Simulation summary

At the r2SCAN on r2SCAN+rVV10 geometries level, a free-standing (010) film of 6 cation layers cut from polar orthorhombic (Pca21) ZrO2 (polar axis c, 2×1 cell, bare, doped with 1 Al for Zr and 1 interstitial H per 54 Å² cell, dopants in the middle layers) (remark: not checked against measurements) shows a solution energy (corundum and H<sub>2</sub>O consumed, monoclinic ZrO<sub>2</sub> formed) of 0.317 eV per Al and a doping-induced change in vacuum-level offset (absolute value) of 0.10 eV. According to LDA on r2SCAN+rVV10 geometries, a substrate-free film of 6 cation layers cut parallel to (10-10) from a wurtzite-type GaN crystal (P63mc) (p(2×1), clean surfaces, 1 Al on Ga sites per 33 Å², dopants one cation layer below the surface) (remark: not checked against measurements) has a solution energy (taking up wurtzite AlN and giving off wurtzite GaN) of 0.062 eV per Al and a change in the vacuum level difference across the slab relative to the undoped slab (surface closer to the dopants minus surface farther away) of -0.02 eV. At the PBEsol on r2SCAN+rVV10 geometries level, a free-standing 6-cation-layer (0001) slab of hexagonal P-3m1 La<sub>2</sub>O<sub>3</sub> (hkl referred to a 3.9×3.9×6.1 Å cell, p(2×2) surface cell, clean surfaces, 1 Al substituting La per 53 Å², dopants at the film centre) (remark: not checked against measurements) shows a solution energy (taking up corundum and giving off hexagonal La2O3) of 1.400 eV per Al and a doping-induced change in vacuum-level offset (absolute value) of 0.49 eV. According to r2SCAN+rVV10, an M-phase (P21/c) HfO<sub>2</sub> (111) film with 6 layers of metal ions and vacuum on both sides (bare, doped with 1 Al for Hf and 1 interstitial H per 49 Å² cell, dopants in the middle layers) (remark: not checked against measurements) has a solution energy (corundum and H<sub>2</sub>O consumed, monoclinic HfO<sub>2</sub> formed) of 1.034 eV per Al and a doping-induced change in vacuum-level offset (absolute value) of 0.20 eV. At the LDA on r2SCAN+rVV10 geometries level, a freestanding rutile-type TiO<sub>2</sub> (P42/mnm) nanosheet with (110) faces and a thickness of 6 cation layers (2 × 1 lateral supercell, no passivation, Al_Ti ×2 and V_O ×1 per 38 Å² cell, dopants in the mid-slab layers) (remark: not checked against measurements) shows a solution energy (taking up corundum and giving off rutile TiO2) of 0.951 eV per Al and a doping-induced change in vacuum-level offset (absolute value) of 0.34 eV.